DFT results

r²SCAN50 predicts that Ba2SiSe3S2 (space group Cm) (remark: doubtful: it includes the strain energy of another functional's geometry) has a ΔE$_{mix}$ vs. Cm Ba$_{2}$SiSe$_{5}$ and Cm Ba$_{2}$SiS$_{5}$ of 19.71 meV atom⁻¹.
TASK predicts that AgAl6 (space group R-3m) has a calculated E$_{g}$ of 0.0 eV.
HSE06 gives $\mathrm{V_{N}}^{×}$ (site 4 of 4) in Sn$_{3}$Ge$_{2}$SiN$_{8}$ (space group R3m) (periodic cell with 56 atoms) (remark: doubtful) a total magnetization of the cell of 1 μ_B.
r2SCAN gives the (110) surface of YHf2Rh3 (space group P4/mmm) (9.1 Å film) a mean nearest-neighbor separation of 2.718 Å, a slab thickness between the outermost nuclei of 7.473 Å and a minimum distance between any two atoms of 2.589 Å.